Q: What does GGA-PBEsol give for GeSi4C in Imm2?
A: The E_form is 0.29 eV/atom.

Task: estimate the PET-OMAD-S (machine-learned potential) result for Zr3Pd4Sb4 in I-42m.
Answer: E_form -0.74 eV/atom

Q: What does HSE give for In2AlGaSe6 in P1 (remark: doubtful: it includes the strain energy of another functional's geometry)?
A: The E_form is -0.74 eV/atom.

Task: estimate the LAK result for TiWCN in Pmn21 (remark: doubtful: it includes the strain energy of another functional's geometry).
Answer: E_form -0.63 eV/atom

Q: What does GGA-PBEsol give for Ta3Os2RuFe3Zn3 in Imm2?
A: The E_form is -0.13 eV/atom.

Task: estimate the vdW-DF-cx result for Sr2TeI2 in P-3m1.
Answer: E_form -2.09 eV/atom

Q: What does r²SCAN give for Mg2ZnCd2S5 in Imm2?
A: The E_form is -1.19 eV/atom.

Task: estimate the GGA-PBEsol result for In2Al2N3Sb in Cm.
Answer: E_form -0.28 eV/atom

Task: estimate the PET-OMAD-S (machine-learned potential) result for HfCuIn in Immm.
Answer: E_form -0.15 eV/atom

Task: estimate the RPA@r²SCAN result for SrBaNH in R3m.
Answer: E_form -0.66 eV/atom

Task: estimate the SCAN result for Nb4CuGa in I422 (remark: doubtful: it includes the strain energy of another functional's geometry).
Answer: E_form -0.15 eV/atom

Q: What does HSE give for TiTa3N4 in P-6m2 (remark: doubtful: it includes the strain energy of another functional's geometry)?
A: The E_form is -1.16 eV/atom.

Task: estimate the vdW-DF-cx result for YPdSn in P-62m.
Answer: E_form -0.97 eV/atom

Q: What does MACE-MPA-0 (machine-learned potential) give for Be2Cd2STe3 in P-4m2?
A: The E_form is -0.41 eV/atom.

Q: What does r²SCAN+D3(BJ) give for Pt4Cu in I4/m?
A: The E_form is -0.08 eV/atom.

Q: What does r²SCAN give for BiSb3O6 in Pc?
A: The E_form is -1.38 eV/atom.

Q: What does DFT-LDA give for Zn2InNO2 in Cmc21 (remark: doubtful: it includes the strain energy of another functional's geometry)?
A: The E_form is -1.18 eV/atom.

Q: What does GGA-PBEsol give for RbScZnBr6 in P312?
A: The E_form is -1.58 eV/atom.

Task: estimate the GGA-PBEsol result for LaScNi2 in Amm2.
Answer: E_form -0.34 eV/atom

Task: estimate the optB88-vdW result for Pb3CdSe3Te in R3m.
Answer: E_form -0.54 eV/atom

Q: What does GGA-PBEsol give for NaZrS2 in R-3m?
A: The E_form is -1.58 eV/atom.

Task: estimate the DFT-LDA result for WCo2Al3 in P4/mmm.
Answer: E_form -0.40 eV/atom

Task: estimate the GGA-PBEsol result for Sn2GeSi6C in Cm.
Answer: E_form 0.29 eV/atom

Task: estimate the WC result for NbRhGe in F-43m (remark: doubtful: it includes the strain energy of another functional's geometry).
Answer: E_form -0.56 eV/atom

Q: What does MS-PBEl give for NbV2Si in Ama2 (remark: doubtful: it includes the strain energy of another functional's geometry)?
A: The E_form is -0.36 eV/atom.

Q: What does r²SCAN give for Al5P4Sb in R3m?
A: The E_form is -0.59 eV/atom.

Task: estimate the SCAN+rVV10 result for HgSiF6 (mercuric silicofluoride) in R-3.
Answer: E_form -2.73 eV/atom

Task: estimate the HSE result for CsNa2P in R3m (remark: doubtful: it includes the strain energy of another functional's geometry).
Answer: E_form -0.29 eV/atom

Task: estimate the RPA@r²SCAN result for NaZnP in P-6m2.
Answer: E_form -0.51 eV/atom

Task: estimate the vdW-DF-C09 result for CaLaMg4 in Immm.
Answer: E_form -0.06 eV/atom

Task: estimate the MS-PBEl result for Sc2Pd2Zn in Immm (remark: doubtful: it includes the strain energy of another functional's geometry).
Answer: E_form -0.79 eV/atom

Q: What does HSE give for BaCdCu in P-6m2?
A: The E_form is -0.14 eV/atom.